First-principles data

At the HSE06@PBE level, a 2D sheet of BiSbTe3 (space group C2/m) (2-layer slab) shows a calculated band gap of 0.7 eV. At the hybrid DFT (HSE06) level, SnSi4C5 (space group I-4m2) shows a calculated band gap of 1.9 eV. At the PBE+D3(BJ) level, Sr2CaPbO (space group P4/mmm) shows a calculated band gap of 0.0 eV. At the DFT-PBEsol level, the (11-20) surface plane of Sn4C3Ge (space group P3m1) (thickness t = 9.4 Å) (remark: doubtful: the gap is so narrow that the bands may be crossed or inverted) shows a calculated band gap of 0.0 eV.